DFT results

compound  space group  theory  density ρ [g/cm³]  energy above the lowest-energy combination of other phases [meV/atom]
BeBrF  Pbcm  rev-vdW-DF2  3.04  91